Calculated properties

At the transition-state theory on optB88-vdW//r²SCAN+rVV10 level, bis(cyclopentadienyl)ruthenium adsorbed on α-cristobalite SiO2(101) slab terminated with chlorine at 4.9 atoms/nm² (1.63 nm² supercell) (remark: not checked against measurements) shows an Arrhenius activation energy for molecular desorption (250 °C) of 0.51 eV, a log10 of the rate coefficient for molecular desorption in s⁻¹ at 150 °C of 10.1, a log10 of the rate coefficient for molecular desorption in s⁻¹ at 250 °C of 11.3, a log10 of the rate coefficient for molecular desorption in s⁻¹ at 350 °C of 12.1 and a log10 of the rate coefficient for molecular desorption in s⁻¹ at 450 °C of 12.7.